Compound & System & Theory & Remark & Result \\
\hline
BF3 at the OH-terminated 4H-SiC(0001) surface, one OH per topmost Si & coverage 1.02 per nm², intact & RPBE-D3//r²SCAN+rVV10 & not checked against measurements; an idealized termination & E_ads (negative for stable adsorption) -0.13 eV \\
Ru(Me-amd)2(CO)2 adsorbed on Ru(0001) precovered with 10.1 H per nm² & 1.59 nm² cell, Me-amd: N,N'-dimethylacetamidinate & RPBE//rev-vdW-DF2 & the same calculation in rev-vdW-DF2 missed its lab check on clean surfaces; the search may have missed a lower arrangement of the layer & adsorption energy (negative values indicate binding) 0.58 eV; adsorption energy penalty vs. the clean surface (positive = weaker binding) 0.75 eV \\
adsorbed CF3COOH on clean RuAl(110) & coverage 1.00 per nm², intact & r²SCAN+rVV10 & this method missed its lab check & E_ads (negative for stable adsorption) -1.41 eV \\
cod adsorbed on Rh(111) & cod: 1,5-cyclooctadiene & RPBE//rev-vdW-DF2 & the same calculation in rev-vdW-DF2 missed its lab check & adsorption energy (negative values indicate binding) 0.06 eV; E_f (vs. CH4(g), H2(g)) 9.35 eV \\
adsorbed HfCl4 on a bare monoclinic HfO2 (001) surface & coverage 0.95 per nm², intact & HSE06-D3//r²SCAN+rVV10 & not checked against measurements; partly dissociated, with a bond stretched by over 18%; the surface is metastable, as it has a lower form; a bond of the surface opens & E_ads (negative for stable adsorption) -4.66 eV \\
Hf(NEtMe)4 adsorbed on Si(100)-(2×1), with one Cl on each dimer atom & coverage 0.42 per nm², intact & HSE06-D3//r²SCAN+rVV10 & not checked against measurements; the gap nearly closes, so it's sensitive to the cell and method & E_ads (negative for stable adsorption) -0.73 eV \\
BH2Br adsorbed on the Mo(321) surface & - & optB88-vdW//rev-vdW-DF2 & the same calculation in rev-vdW-DF2 missed its lab check; some starts fell apart, so it may be short-lived & adsorption energy (negative values indicate binding) -2.80 eV; reaction energy to form it from the gases BH3, HBr and H2 -3.65 eV \\
AlCl3 on the 2×1 reconstructed Ge(100) surface terminated by one Cl per dimer atom & coverage 0.78 per nm², intact & RPBE-D3//r²SCAN+rVV10 & not checked against measurements; counts from the monomer, though the vapour can be largely dimers & E_ads (negative for stable adsorption) -0.38 eV \\